Calculated properties

We ran r2SCAN+rVV10 on the etch step *Ta + *OH + HF(g) + H2O(g) → *Ta-F + H2O(g) + H2O(g) (HF turning OH into H2O, with H2O as the proton's relay) on amorphous Ta2O5 surface with a coverage of 4.7 OH/nm² (at a site with one Ta that starts bonded to O at 1.88, O at 1.89, O at 1.90, O at 1.91 and O at 2.05 Å, 1.27 nm² cell) (remark: not checked against measurements; a better way to the gas may need less; one patch of a glass that a learned potential made; the surface is metastable, as it has a lower form) and found that its total desorption energy of the two gaseous products is 1.64 eV.